clean (110) surface of molybdenum, reaction CF3COOH → C2OF3* + O* + H* (in which further bonds part too), 1.12 nm² cell by RPBE//r²SCAN+rVV10 (remark: not checked against measurements; other bonds change too) => ΔE_rxn (separated reactants → adsorbed products, surface annealed) -3.22 eV
free pair of neutral argon and lead atoms, lowest electronic state found, head-on collision, by centre-of-mass energy by scalar-relativistic CCSD(T) (remark: not checked against measurements; lacks spin-orbit coupling, which matters here) => distance of closest approach r_0 at E = 1 eV 2.396 Å, distance of closest approach r_0 at E = 3 eV 2.118 Å, distance of closest approach r_0 at E = 10 eV 1.791 Å, distance of closest approach r_0 at E = 30 eV 1.488 Å, distance of closest approach r_0 at E = 100 eV 1.158 Å